Simulation summary

| Compound | Space group | Case | Theory | Result |
|---|---|---|---|---|
| ZrTi3Se8 | P-4m2 | +2% biaxial strain in the (100) plane, other dimensions held | MS2 | DOS near EF (about ±0.4 eV) 0.296 states/eV per atom |
| ordered PtIrSi0.5Ge1.5 | Pm, monoclinic | on the lattice of Pt2Ni2SiGe3 | DFT (PBEsol) | DOS near EF (about ±0.2 eV) 0.144 states/eV per atom |